Calculations on the (100) facet of AgLaMgSi2 [No. 119] (4.2 Å thick) with TM yield a theoretical bandgap of 0.00 eV.
With rMGGAC, we obtain for FeOsAl4 [Pmc21] a net spin moment of 0.21 μB per atom.
Calculations on a 2D sheet of Ga2InTeSe2 [No. 8] (layer number N = 1) with r2SCAN+D3(BJ) (remark: doubtful) yield an E_vac − E_CBM of 3.79 eV.
Calculations on the (110) facet of BNbO4 [No. 216] (8.1 Å thick) with HISS+SOC yield an ionization energy of 7.32 eV.
With PBEsol, we obtain for Zn2Au2Sr [No. 139] an E_form of -0.49 eV per atom.
With r2SCAN+D3(BJ), we obtain for a sheet of NaOsOCl4 [C2/m] (2 layers) (remark: doubtful) a density of states within about 0.2 eV of the Fermi energy of 0.512 states/eV per atom, a spin polarization near EF of -45.54 % and a largest atomic spin magnetic moment of 0.323 μ_B.
Calculations on a neutral Ba vacancy in BaSn2F5I [Pmma] (36-atom cell) with PBEsol (remark: doubtful: the moment doesn't fit the electron count, so bands are partly filled on this k-mesh) yield a total spin magnetic moment of the cell of 1.325 μ_B and a largest atomic spin magnetic moment of 0.227 μ_B.
With HSE06, we obtain for the (100) surface of Ti3AuAl2 [Cmmm] (5.8 Å film) a theoretical bandgap of 0.00 eV.